Computed values

Formula, Symmetry, System, Method, Remark, Result
amorphous In-Ga-Zn oxide (In:Ga:Zn = 3:1:2), -, "O atom (neighbours Zn at 1.84 Å (which has 3 O), Zn at 1.97 Å (4 O), In at 2.00 Å (4 O); 3.33 Å from the defect) at an O vacancy (charge +1; the missing O was bonded to 1 In, 1 Ga and 2 Zn; nearest metals In at 1.8 Å, Zn at 2.2 Å, Zn at 2.6 Å, Ga at 3.0 Å and Ga at 3.6 Å)", DFT (r2SCAN), not checked against measurements; a learned potential made the glass; this form is never the stable one in HSE06, isotropic ¹⁷O hyperfine coupling -20.5 MHz; principal ¹⁷O hyperfine value (smallest in size) -11.1 MHz; principal ¹⁷O hyperfine value (middle in size) -11.3 MHz; principal ¹⁷O hyperfine value (largest in size) -39.1 MHz
"Pca2_1 ZrO2:(Al,Sc) with 3.12% Al and 3.12% Sc on the cation sublattice and 1.56% charge-compensating V_O on the O sublattice", -, "stress-free, one Zr30AlScO63 SQS, monodomain, 1 = long axis, 3 = polarization direction with fluorite as the nonpolar reference", DFT (r2SCAN), not checked against measurements, elastic constant C44 70 GPa; elastic constant C55 64 GPa; elastic constant C66 101 GPa
amorphous HfO2 with 6.7 OH groups/nm², -, "surface Hf atom (bonded to 6 O, and to O of the adsorbate; 3.2 Å below the adsorbate-free surface's top heavy atom) beside intact adsorbed acetylacetone (enol), at a coverage of 0.84/nm²", r2SCAN+rVV10, "one small patch, and a learned potential made the glass", shortest bond length Hf-O 2.01 Å; longest bond length Hf-O 2.29 Å; bond length Hf-O (to the adsorbate) 2.37 Å
SiH4 adsorbed on Mo(110) precovered with 7.1 F per nm², -, 1.12 nm² cell, rev-vdW-DF2, "the layer rearranges into a higher form than its reference, and a lower one may exist; an adsorbed state may be short-lived; it may split as it lands", shortest bond from adsorbate Si to surface Mo 2.51 Å; shortest bond from adsorbate H to surface Mo 1.82 Å; longest Si-H bond length within the adsorbate 1.75 Å
clean Ru(0001), -, "reaction Ru(tmm)(CO)3 → Ru(tmm)(CO)2* + CO* (Ru(tmm)(CO)3 = tricarbonyl(trimethylenemethane)ruthenium) at a full inhibitor layer of isopropanol (bound by iPrOH → C3H7O* + ½ H2; 3.8 per nm²), less one molecule per cell,, supercell area of 1.57 nm²", r2SCAN+rVV10, "not checked against measurements; the inhibitors move aside, over an unknown barrier", reaction energy (from the separated reactants to the adsorbed products) -3.23 eV
gaseous GaCl2(NH2), -, name: amidodichlorogallium, B2GP-PLYP-D3(BJ)//ωB97X-D3(BJ), not checked against measurements, adiabatic ionization energy 9.78 eV; adiabatic electron affinity 1.10 eV; anion vertical detachment energy 2.65 eV
a Si dangling bond (backed by two Si and one O) with P in place of the Si near the interface of HfO2/SiO2 on Si(001), -, "0.6 Å into the Si from interface 1, the upper (001) face of Si against SiO2", hybrid DFT (HSE06), one site in one model, "net spin moment (charge state +1) 1 μB; length of the P atom's shortest bond, to O (charge state +1) 1.594 Å; intrinsic atomic orbital (IAO) charge of the P atom (charge state +1) 0.61 e; largest Hirshfeld spin of one atom, on P (charge state +1) 0.45 μB"
PtSi, Pnma, "slip by [001] on (010), between atomic planes 1.80 Å apart, axes b < a < c", DFT (r2SCAN), -, slip vector length 5.951 Å
reaction Cu(Me-amd)* → Cu* + Me-amd* on Cu(111), -, "Me-amd: N,N'-dimethylacetamidinate", RPBE//rev-vdW-DF2, this method puts whole depositions too far uphill, reaction energy (each species adsorbed separately) -0.04 eV
a-GaZnO (Ga:Zn = 1:5), -, "Zn atom (bonded to 3 O and 1 H; to 4 O without the defect; 1.74 Å from the defect) at an O vacancy holding one H (charge +1; as H on metal; the missing O was bonded to 2 Ga and 1 Zn; nearest metals Ga at 1.7 Å, Zn at 1.8 Å, Ga at 3.0 Å, Zn at 3.5 Å and Zn at 3.5 Å)", DFT (r2SCAN), such values missed their lab check; a learned potential made the glass; includes a lasting rearrangement of the glass, quadrupole coupling C_Q of ⁶⁷Zn 22.9 MHz; field-gradient asymmetry η 0.84
gas-phase dissociative ionization e⁻ + Mn(MeCp)(CO) → Mn(MeCp)⁺ + CO + 2 e⁻, -, -, r2SCAN-D4//ωB97X-D3(BJ), not checked against measurements, thermochemical threshold energy at 0 K 7.84 eV
peracetic acid-mediated oxidation of the Ge–H bond of Ge(SiH3)3-H (a molecular model of SiGe) in water, -, "one-step oxidation pathway at c_etchant = 1 M, model with 3 additional explicit H₂O", ωB97M-V/C-PCM//B3LYP-D4, "this method missed its lab check; B3LYP-D4 and ωB97M-V disagree, so the saddle may be misplaced; probably too high, as this functional overestimates saddles with a long O-O bond; ωB97M-V's barriers for Ge and SiGe are far above those from measured etch rates", "Gibbs energy barrier at 25 °C (largest rise from the reactants or any minimum reached first) 138.6 kJ/mol; log10 of the Eyring rate per bond in s⁻¹ (25 °C, 1 mol/L of etchant) -11.5"
bimolecular oxidative-addition reaction between Co(CO)3(g) and H2O(g) producing CoH(OH)(CO)3(g), -, -, CCSD(T)//ωB97X-D3(BJ), the same calculation in ωB97M-V missed its lab check on transition metals' reaction enthalpies; a large T1 diagnostic, reaction enthalpy at 298 K 7.2 kJ/mol
"H-terminated Si(100)-(2×1), one H per dimer atom", -, "etch step (*Si)2(*SiH)SiF + HF(g) + H2O(g) → (*Si)(*SiH)SiF2 + *SiH + H2O(g) (HF breaking the Si-Si back bond, with H2O as the proton's relay), cell area 1.18 nm²", r2SCAN+rVV10, -, length of the new Si-F bond in the product 1.60 Å; length of the new Si-H bond in the product 1.49 Å
amorphous SiO2 with 4.1 F per nm², -, "etch step (*O)2SiF2 + F(g) → (*O)SiF3 + *O• (F• breaking the Si-O back bond, from the Si side), at a site where one Si atom starts bonded to F at 1.56, F at 1.58, O at 1.60, O at 1.61 Å, 1.45 nm² cell", r2SCAN+rVV10, "not checked against measurements; one patch of a glass that a learned potential made; one site of one small amorphous model; the surface is metastable, as it has a lower form", adsorption energy before reaction (negative if bound) -0.11 eV; reaction energy (from the separated reactants to the product) -0.87 eV
N segregant at the Ti-terminated Ru(0001)/TiN(111) coincidence interface, -, "one solute atom per 1.01 nm², with TiN strained 0.3% and 0.3% to fit a 16:13 surface-cell match at 13.9° rotation", DFT (r2SCAN), "not checked against measurements; an idealized interface, with no sites tried inside the TiN; the conductor would break within itself first", free-surface segregation energy from an interstitial site in bulk Ru (negative if bound) (solute on the Ru fracture surface) -3.13 eV
surface reaction Ni(CH2CHCH2)2* → Ni(CH2CHCH2)(CH2CCH2)* + H* on the Ni-terminated δ-Ni2Si(100) surface (axes b < a < c), -, -, r2SCAN+rVV10//rev-vdW-DF2, this method puts whole depositions too far uphill, reaction energy (each species adsorbed separately) 0.24 eV
clean GaAs(001)-(2×4)β2, -, "reaction In(CH3)3(g) → In(CH3)2* + CH3* (dissociative adsorption) at the two atoms of one dimer (bare As and bare As), at a top dimer, A_cell = 2.55 nm²", transition-state theory on rev-vdW-DF2//r2SCAN+rVV10, r2SCAN+rVV10 missed its lab check on barriers, "log10 of the rate of crossing the barrier in s⁻¹ (from the gas at 1 Torr, per free site, 400 °C) -4.0; log10 of the rate of crossing the barrier in s⁻¹ (from the gas at 1 Torr, per free site, 550 °C) -3.1; log10 of the rate of crossing the barrier in s⁻¹ (from the gas at 1 Torr, per free site, 700 °C) -2.4; log10 of the rate constant of crossing the barrier in s⁻¹ (from the adsorbed state, 400 °C) 4.4; log10 of the rate constant of crossing the barrier in s⁻¹ (from the adsorbed state, 550 °C) 5.9; log10 of the rate constant of crossing the barrier in s⁻¹ (from the adsorbed state, 700 °C) 7.0"
"h-BN-like AlN with 16.7% B substitution on the cation sublattice, layers constrained to be planar", -, "epitaxial constraint: wurtzite-phase (0001), biaxial strain +1%, single quasirandom configuration, Al40B8N48", HSE06 on r2SCAN+rVV10 geometries, not checked against measurements, energy relative to the wurtzite film 324.6 meV per formula unit
amorphous Al2SiO5, -, "reaction Si-O + NH3 → Si-NH2 + H-O of one molecule with one Si-O bond, at one 1.61 Å bond picked as typical, with the attacked Si bonded to 4 O, and the leaving O to 1 Si and 1 Al at an angle of 150° to the bond", transition-state theory on r2SCAN+rVV10, not checked against measurements; a learned potential made the glass; other bonds change too; may be several orders of magnitude too high; the search is unsure in glasses with a metal; the highest of 2 saddles; the attacked bond doesn't fully break; a higher saddle may lie on the way; no tunnelling or back reaction, "log10 of the rate per bond in s⁻¹ (in equilibrium with the gas at 1 bar, 25 °C) -38.8"
clean W(100), -, "one impact of a neutral 8 eV He atom, θ = 0° from the surface normal, impact parameters b_1 = 1.16 Å and b_2 = 1.63 Å (both top-layer W), T_slab = 0 K, depth = 0 at the topmost host atom, negative above", r2SCAN molecular dynamics, "one trajectory, not a mean", kinetic energy of the slab (at 0.7 fs) 0.00 eV; kinetic energy of the slab (at 4 fs) 0.00 eV; kinetic energy of the slab (at 7.4 fs) 0.00 eV; kinetic energy of the slab (at 10.9 fs) 0.00 eV; kinetic energy of the slab (at 15.9 fs) 0.07 eV; kinetic energy of the slab (at 21.1 fs) 0.39 eV
gaseous RhCp(chd), -, "chd: 1,3-cyclohexadiene", PBE0-D3(BJ), -, dipole moment 0.32 D; HOMO energy -5.61 eV; calculated HOMO-LUMO gap 5.35 eV; zero-point energy 550.3 kJ/mol; standard entropy at 298 K 422 J/(mol K); harmonic wavenumber of the strongest infrared band 3024 cm-1
polar orthorhombic (Pca21) HfO2 with Mg on 3.12% of the cation sites and compensating vacancies on 1.56% of the O sites, -, "(111) film at -2% biaxial strain, one quasi-random Hf31MgO63 cell, single domain, axis 1 the long one and 3 along the polarization as counted from fluorite", r2SCAN+rVV10, -, clamped-ion piezoelectric constant e33 0.58 C/m²; internal-strain part of the piezoelectric constant e33 -2.19 C/m²; clamped-ion elastic constant C33 469 GPa
bixbyite In2O3, Ia-3, "P on In's site, charge +2, C2 symmetry", HSE06 at r2SCAN's lattice, -, mean distance from P to 4 O neighbours (for the defect's P) 1.568 Å